PBE gives Pb$_2$InAsO$_6$ (#123) a computed electronic band gap of 0.00 eV.
HSEsol gives YSc$_2$In$_2$N$_5$ (#160) a computed electronic band gap of 2.25 eV.